magnesium substituting for gallium together with added hydrogen near the amorphous SiO₂/amorphous InGaZnO₄ interface (in the amorphous InGaZnO₄, 2.7 Å away from interface 1) was studied in r2SCAN (remark: one site in one model; not checked against measurements), where its energy released on binding a free H atom, with the defect in charge state +1 both before and after equals 4.27 eV, its energy released on binding a free H atom, with the defect in charge state 0 both before and after equals 4.87 eV, its binding energy E_b referenced to an isolated H atom, positive for a bound state, for the Fermi level at the valence band maximum of amorphous InGaZnO₄ equals 4.54 eV, its energy required to remove the H atom to a free atom, with the Fermi level at midgap of amorphous InGaZnO₄ equals 4.38 eV and its hydrogen binding energy (positive when bound, relative to the free atom) for E_F at the bottom of the conduction band of amorphous InGaZnO₄ equals 3.62 eV. Within r2SCAN, V_N + H near the Si₃N₄/Si(001) interface (in the amorphous Si₃N₄, 0.3 Å away from interface 1) (remark: one site in one model; the defect moves or rebonds away from this site; includes a wider rearrangement of the stack; not checked against measurements) is found to have an energy released on binding a free H atom, with the defect in charge state +1 both before and after of 1.47 eV.